Computed values

formula & space group & system & theory & remark & result & experiment \\
\hline
RbMgSb & No. 129 & - & DFT-LDA & - & incompressibility 26 GPa & - \\
Zn3HgS2Se2 & C2 & - & MACE-MPA-0 (machine-learned potential) & - & incompressibility 57 GPa & - \\
GaAlO$_{3}$ & No. 148 & - & GGA-PBEsol & - & incompressibility 230 GPa & - \\
Li$_{2}$PbSe$_{3}$ & No. 44 & - & SG4 & - & average volume per atom 25.8 Å^3/atom & - \\
ZnIn2Te4 & R3m & - & HSE06+D3(BJ) & - & theoretical minimum vertical band gap 0.790 eV & ZnIn2Te4 (phase not stated): smallest direct gap = 1.87 eV (300 K, unpolarized reflection) \\
TiSeTe & No. 156 & - & rVV10 & - & theoretical band gap 0.00 eV & - \\
TaIrSi & No. 216 & -0.75% biaxial strain in the (001) plane & HSE06 hybrid DFT & - & theoretical minimum vertical band gap 1.857 eV & - \\
Na$_{2}$PdH$_{6}$ & No. 225 & +1% uniaxial strain along [001] & r2SCAN+D3(BJ) & - & theoretical minimum vertical band gap 3.979 eV & - \\
In$_{3}$Al$_{2}$AsSb$_{4}$ & No. 160 & - & r2SCAN meta-GGA & without LO-TO splitting & maximum zone-center phonon frequency (no LO-TO splitting) 349 1/cm & - \\
Sc3FeRh2 & P4/mmm & - & HSE06 hybrid DFT & - & theoretical band gap 0.00 eV & - \\
Sc$_{3}$HfZr$_{2}$Ru$_{6}$ & No. 71 & - & GGA-PBEsol & - & formation enthalpy -0.65 eV atom⁻¹ & - \\
GeSi$_{8}$C & No. 160 & +1% biaxial strain in the (10-10) plane & TM & - & density of states within about 0.2 eV of the Fermi energy 0.070 states/eV per atom & - \\
Ca$_{4}$YScS$_{6}$ & No. 12 & - & WC & - & density of states within about 0.4 eV of the Fermi energy 0.334 states/eV per atom & - \\
PdCuSbO & No. 129 & - & r2SCAN+SOC & - & density of states within about 0.2 eV of the Fermi energy 0.519 states/eV per atom & - \\
PbCd3Se3Te & Pmm2 & +1.5% biaxial strain in the (010) plane & GGA-PBEsol & - & min. optical phonon freq. at Γ (imag. as negative) 22.77 1/cm; average electronic part of the relative permittivity 7.872; static refractive index n(0) averaged over directions 2.806 & - \\
Ge2ZnS2Te & P3m1 & on the lattice of Ge2SnS2Te & HSE06 hybrid DFT & - & theoretical band gap 0.70 eV & - \\